NiSbSe4 in C2/m by rVV10 => mean distance from the Ni site to its 6 nearest neighbours 2.480 Å